Fe5 Li5 Ni2 O12 (P2/m, no. 10) by r2SCAN+U → bulk modulus 144 GPa